DFT results

With r²SCAN, we obtain for CaAl2Se2S2 (Ama2) a bulk elastic modulus of 43 GPa.
Calculations on hexagonal MgNi3Ge2 (P63/mmc, No. 194) with r²SCAN yield a bulk elastic modulus of 124 GPa.